Calculated properties

| formula | system | method | remark | result |
|---|---|---|---|---|
| CCHCHCO adsorbed on Pt(111) | - | rev-vdW-DF2 | - | shortest bond from adsorbate C to surface Pt 2.00 Å; longest C-C bond length within the adsorbate 1.48 Å; longest C-H bond length within the adsorbate 1.10 Å; C-O bond length within the adsorbate 1.21 Å |
| cyclo[CCHCHCHCH] adsorbed on Si-terminated PtSi(011) (axes b < a < c) precovered with 12.7 Pt per nm² | in-plane cell area 1.58 nm² | rev-vdW-DF2 | the surface itself rearranges; the layer rearranges into a lower form than its reference; an adsorbed state may be short-lived; the layer is metastable | shortest bond from adsorbate C to surface Pt 2.07 Å; longest C-C bond length within the adsorbate 1.49 Å; longest C-H bond length within the adsorbate 1.10 Å |